Computed values

Formula, Symmetry, Theory, Formation energy from the elements [eV per atom], experiment
hexagonal Ir₃ZnB₂, P6/mmm, r2SCAN meta-GGA, -0.1, -
orthorhombic LuNiB₄, Cmmm, DFT (PBE), -0.5, -
orthorhombic ThInPo, Pnma, r2SCAN meta-GGA, -0.6, -
hexagonal LaPt₃B₂, P6/mmm, r2SCAN meta-GGA, -0.6, -
tetragonal NaGdO₂, I4₁/amd, r2SCAN meta-GGA, -3.0, -
trigonal Cu₂Te₅I₂, P3̄m1, r²SCAN+rVV10, 0.0, -
trigonal Ti₉Al₅N₅, P3m1, r²SCAN+rVV10, -1.3, -
tetragonal KBa₂PdH₅, I4/mcm, r2SCAN meta-GGA, -0.5, -
hexagonal Ti₃Nb₂Si₃, P6₃/mcm, r2SCAN meta-GGA, -0.7, -
cubic Na₂PtGa, F4̄3m, r²SCAN+rVV10, -0.2, -
AlAsO4, Cmmm, r²SCAN+rVV10, -2.2, "AlAsO4 (P3121): formation enthalpy = -1431.1 kJ/mol, or -2.4721 eV/atom (298.15 K)"
tetragonal BaPtAl, P4/nmm, r²SCAN+rVV10, -0.9, -
tetragonal La₃W₂N₆, I4/mmm, r2SCAN meta-GGA, -1.3, -
tetragonal RbRh₂As₂, I4/mmm, DFT (PBE), -0.6, -
MgHg2, I4/mmm, DFT (PBE), -0.1, "formation enthalpy = -60.5 kJ/mol (298 K, Knudsen effusion mass spectrometry)"
Cs2ZrI6, Fm-3m, r²SCAN+rVV10, -1.5, -